Crystal & Case & Functional & Remark & Bulk-to-segregation-site energy difference for the solute, substitutional in bulk RuAl as reference (negative = exothermic segregation) [eV] \\
\hline
S on a Ru site at the Σ9 (221)[1-10] symmetric tilt grain boundary of CsCl-structured RuAl & substituting on the most open Ru site, one solute atom per 0.80 nm² & r2SCAN & not checked against measurements; the solute relaxes over 1 Å off that site & -0.54 \\